Computed values

[r2SCAN+rVV10] RbNbTe3 (Pnna): crystal density = 5.50 g cm⁻³, cohesive energy = 3.76 eV atom⁻¹, N(EF) = 0.24 per eV per atom
[r2SCAN+D3] Hg11Br4Cl2 (C2/m): atomic volume = 27.7 Å^3/atom
[DFT-PBE] NbBaLiO4 (P6_3): E_form = -2.69 eV atom⁻¹
[DFT-r2SCAN] MnMg2H6 (I4/mmm): maximum local moment m_max = 0.78 Bohr magnetons, magnetization = 0.17 T, magnitude of the spin polarisation P at the Fermi energy = 100 %, min(E_non-FM) − EFM = 20 meV per magnetic atom
[DFT-r2SCAN] KMnCrSe2 (I-4m2): crystal density = 4.24 g cm⁻³, energy above the convex hull of competing phases = 32 meV per atom, cohesive energy = 3.51 eV atom⁻¹
[r2SCAN+rVV10] Fe5Li2S8 (P2): E_form = -0.71 eV atom⁻¹
[DFT-r2SCAN] Pt2TiGa (P63/mmc): crystal density = 13.18 g cm⁻³, energy above the convex hull of competing phases = -3 meV per atom, cohesive energy = 5.62 eV atom⁻¹, N(EF) = 0.48 per eV per atom
[r2SCAN+rVV10] Sc2Ca2CAs2 (I4/mmm): atomic volume = 20.8 Å^3/atom